Compound	System	Method	Remark	log10 of the forward reaction rate per site in s⁻¹ at unit coverages and 200 °C	log10 of the forward reaction rate per site in s⁻¹ at unit coverages and 300 °C	log10 of the forward reaction rate per site in s⁻¹ at unit coverages and 400 °C
hydrogenation of hfac* by H<sub>2</sub>O<sub>2</sub>* to hfacH* and OOH* on Ir(111)	Hhfac: hexafluoroacetylacetone (enol), hfac: hexafluoroacetylacetonate	harmonic transition-state theory on r2SCAN+rVV10//rev-vdW-DF2	the same calculation in rev-vdW-DF2 missed its lab check on barriers; a lower minimum lies just before the saddle	12.9	12.8	12.7